With r2SCAN+rVV10, we obtain for the ligand transfer F* + AlCl(CH3)2 → CH3* + AlFCl(CH3), which hands CH3 to a top Si atom (originally bonded to 3 O and 1 F) on amorphous SiO2 with 4.1 F/nm² (in-plane supercell area: 1.45 nm2) (remark: one patch of a glass that a learned potential made) a Bader atomic charge of the reacting silicon atom in the transition-state structure of 3.30 e, a Bader atomic charge of the reacting fluorine atom in the transition-state structure of -0.91 e, a Bader atomic charge of the reacting aluminum atom in the transition-state structure of 2.46 e and a Bader atomic charge of the reacting carbon atom in the transition-state structure of -0.88 e.
With r2SCAN+rVV10, we obtain for the reaction [C6H4N3]* + HfCl4 → Cl* + [C6H4N3]HfCl3 at a full inhibitor layer of benzotriazole (bound by benzotriazole + NH2* → C6H4N3* + NH3; 3.4 per nm²) on amorphous Si3N4 with 4.3 NH2 and 4.3 NH per 100 Å² of surface (1.16 nm² periodic slab model) (remark: one patch of a glass that a learned potential made; the slab has a lower form) a QTAIM charge of the reacting Si atom at the transition state of 3.02 e, a QTAIM charge of the reacting N atom at the transition state of -0.36 e, a QTAIM charge of the reacting Hf atom at the transition state of 2.47 e and a QTAIM charge of the reacting Cl atom at the transition state of -0.69 e.